Simulation summary

Sc₂NiRh (Fm-3m, cubic); DFT-r2SCAN; mean Bader basin volume (Sc): 10.5 Å³; mean Bader basin volume (Ni): 18.9 Å³; mean Bader basin volume (Rh): 24.7 Å³
VCo₄Ga₅ (P4/mmm, tetragonal); DFT-r2SCAN; mean Bader basin volume (V): 12.4 Å³; mean Bader basin volume (Co): 11.9 Å³; mean Bader basin volume (Ga): 12.5 Å³
YIr₅Si₂ (Immm, orthorhombic); DFT-r2SCAN; mean Bader basin volume (Y): 14.2 Å³; mean Bader basin volume (Ir): 19.2 Å³; mean Bader basin volume (Si): 8.0 Å³
NaV₃O₆ (P-1, triclinic); r²SCAN+U; mean Bader basin volume (Na): 8.3 Å³; mean Bader basin volume (V): 7.3 Å³; mean Bader basin volume (O): 13.2 Å³
TlCdZnCl5 (C2/c); r²SCAN+rVV10; mean Bader basin volume (Tl): 31.2 Å³; mean Bader basin volume (Cd): 16.1 Å³; mean Bader basin volume (Zn): 12.6 Å³; mean Bader basin volume (Cl): 30.8 Å³
Pd12Cu6Bi (R-3); DFT-r2SCAN; mean Bader basin volume (Pd): 15.6 Å³; mean Bader basin volume (Cu): 11.6 Å³; mean Bader basin volume (Bi): 17.1 Å³
VNi₆Zn₅ (Cmmm, orthorhombic); DFT-r2SCAN; mean Bader basin volume (V): 9.5 Å³; mean Bader basin volume (Ni): 12.3 Å³; mean Bader basin volume (Zn): 11.3 Å³
La₁₅In₄Al (P4/mmm, tetragonal); DFT-r2SCAN; mean Bader basin volume (La): 29.8 Å³; mean Bader basin volume (In): 40.7 Å³; mean Bader basin volume (Al): 37.1 Å³